DFT results

* CdZnSeTe (P3m1), uniaxially strained by +1.6% along [11-20]: DFT-PBE theoretical smallest direct gap 0.727 eV
* CdZnS2 (P-4m2): DFT (LDA) theoretical smallest direct gap 1.049 eV
* HfTiO4 (Pmmm), +6.75% shear strain between [100] and [001]: DFT-HSE06 theoretical smallest direct gap 3.357 eV
* Hf2ZrSnO8 (I-42m): DFT-PBE theoretical smallest direct gap 3.740 eV
* Pb2ZrTiO6 (P4/mmm), pressure: 12 GPa: DFT-HSE06 theoretical smallest direct gap 2.792 eV
* HfZr2SnO8 (C222), at the lattice parameters of HfZr2TiO8: DFT-HSE06 theoretical smallest direct gap 6.066 eV
* MgSnO2 (P4mm): r2SCAN+D3(BJ) theoretical smallest direct gap 2.358 eV
* Sr4ZrTi3O12 (Pmmm), +0.5% biaxial strain in the (010) plane: MS2 theoretical smallest direct gap 2.458 eV